Calculated properties

| Crystal | Case | Method | Remark | Result |
|---|---|---|---|---|
| S_Sc substitutional defect at the coincidence-site interface of Al₃Sc(111) and N-terminated WC-structured TaN(0001) | ground-state solute site, one solute per 0.87 nm² of interface, lattice-matched at 1:4 surface cells with a 0° twist, TaN strained by -1.6% and -1.6% | r2SCAN meta-GGA | an idealized interface, with no sites tried inside the TaN | d_min(S-Al) at the S solute 2.35 angstrom; d_min(S-N) at the S solute 3.15 angstrom; Q_Bader(S solute) -1.76 e; Voronoi volume VV of solute S 16.4 Å³ |
| uncovered Mo(110) vs. NH₂/NH-terminated amorphous Si₃N₄ (4.3 and 4.3 per nm² respectively) | initial uptake of dicarbonyl(methylcyclopentadienyl)(nitrosyl)molybdenum after the inhibitor bis(dimethylamino)dimethylsilane (100 Pa; a full layer wherever it stays), precursor pressure of 10 Pa | transition-state theory on optB88-vdW//r2SCAN+rVV10 (no better than guessing on published processes) | r2SCAN+rVV10 missed its lab check on sticking probabilities; first steps on ideal surfaces, not a film's selectivity; one patch of a glass that a learned potential made; the slab has a lower form; this approach missed its lab check on selectivity; uptake on Mo(110) is rough | log10 of the uptake selectivity for Mo(110) over Si₃N₄ (ratio of rates) at 150 °C 7.2; log10 of the uptake selectivity for Mo(110) over Si₃N₄ (ratio of rates) at 250 °C 5.8; log10 of the uptake selectivity for Mo(110) over Si₃N₄ (ratio of rates) at 350 °C 4.8 |